Be$_{2}$Rh$_{2}$Ba [I4/mmm, #139], without spin polarization; DFT (r2SCAN); theoretical band gap: 0.00 eV
NbKSe$_{2}$ [P$\bar{6}$m2, #187]; hybrid DFT (HSE06); theoretical band gap: 1.21 eV